Crystal & Case & Theory & Remark & Result \\
\hline
formation of SnCl$_3$ and HCl from SnCl$_4$ and a free H atom via gas-phase abstraction & - & ωB97M-V//ωB97X-D3(BJ) & - & Eckart tunneling factor at the highest transition state (100 °C) 2.3; Eckart tunneling factor at the highest transition state (200 °C) 1.7; Eckart tunneling factor at the highest transition state (300 °C) 1.4; Eckart tunneling factor at the highest transition state (400 °C) 1.3 \\
the gas-phase addition MoO2Cl2 + SiH4 → MoO(SiH3)(OH)Cl2 & - & ωB97M-V//ωB97X-D3(BJ) & - & Eckart tunneling factor at the highest transition state (100 °C) 7; Eckart tunneling factor at the highest transition state (200 °C) 2.8; Eckart tunneling factor at the highest transition state (300 °C) 1.9; Eckart tunneling factor at the highest transition state (400 °C) 1.6 \\
gas-phase protolysis Si(CH3)3(N(CH3)2) + HCOOH → Si(CH3)3(OCHO) + HN(CH3)2 & - & ωB97M-V//ωB97X-D3(BJ) & - & Eckart tunneling factor at the highest transition state (100 °C) 1; Eckart tunneling factor at the highest transition state (200 °C) 1; Eckart tunneling factor at the highest transition state (300 °C) 1; Eckart tunneling factor at the highest transition state (400 °C) 1 \\
gas-phase protolysis Ru(C2H5)Cp(CO)2 + H2O2 → Ru(OOH)Cp(CO)2 + C2H6 & - & ωB97M-V//ωB97X-D3(BJ) & - & Eckart tunneling factor at the highest transition state (100 °C) 2.1; Eckart tunneling factor at the highest transition state (200 °C) 1.6; Eckart tunneling factor at the highest transition state (300 °C) 1.3; Eckart tunneling factor at the highest transition state (400 °C) 1.2 \\
gas-phase oxidative addition Rh(acac) + N2H4 → Rh(acac)(NH2)2 & acac: acetylacetonate & ωB97M-V//ωB97X-D3(BJ) & - & Eckart tunneling factor at the highest transition state (100 °C) 1.8; Eckart tunneling factor at the highest transition state (200 °C) 1.4; Eckart tunneling factor at the highest transition state (300 °C) 1.3; Eckart tunneling factor at the highest transition state (400 °C) 1.2 \\
formation of CoO(CO)3 and N2 from Co(CO)3 and N2O by gas-phase O-atom transfer & - & ωB97M-V//ωB97X-D3(BJ) & spin-contaminated & Eckart tunneling factor at the highest transition state (100 °C, doublet path) 1.2; Eckart tunneling factor at the highest transition state (200 °C, doublet path) 1.1; Eckart tunneling factor at the highest transition state (300 °C, doublet path) 1.1; Eckart tunneling factor at the highest transition state (400 °C, doublet path) 1.1 \\
gas-phase insertion reaction of SiH$_2$ with Ti(CH$_3$)Cl$_3$ giving Ti(SiH$_2$Cl)(CH$_3$)Cl$_2$ & - & ωB97M-V//ωB97X-D3(BJ) & - & Eckart tunneling factor at the highest transition state (100 °C) 1; Eckart tunneling factor at the highest transition state (200 °C) 1; Eckart tunneling factor at the highest transition state (300 °C) 1; Eckart tunneling factor at the highest transition state (400 °C) 1 \\
ligand redistribution ZnCl$_2$(g) + Si$_2$H$_6$(g) → ZnHCl(g) + SiH$_3$SiH$_2$Cl(g) & - & ωB97M-V//ωB97X-D3(BJ) & - & Eckart tunneling factor at the highest transition state (100 °C) 1.1; Eckart tunneling factor at the highest transition state (200 °C) 1; Eckart tunneling factor at the highest transition state (300 °C) 1; Eckart tunneling factor at the highest transition state (400 °C) 1 \\